Computed values

tetragonal PoGa$_2$Se$_4$ [I4/m]; LAK; direction-averaged hole mass m$_h$ (harmonic mean) 0.836 m_0
rhombohedral SnGe$_3$ (tin germanide) [R3m], neutral missing Ge atom (site 3 of 6), in the germanium-rich limit, using a cell of 32 atoms; DFT (PBEsol); E$_f$ 2.15 eV
(1 0 1) tetragonal W-Rh-Al compound WRh$_3$Al$_2$ surface [P4/mmm], film thickness 11.0 Å; vdW-DF-cx (remark: doubtful: it includes the strain energy of another functional's geometry); E$_{surf}$ 2.98 J m-2
monoclinic Pb$_4$S$_3$Te [Cm], neutral missing S atom (6-fold site), vs. pure elements, 32 atoms/cell; BEEF-vdW (remark: doubtful: it includes the strain energy of another functional's geometry); E$_f$ 2.29 eV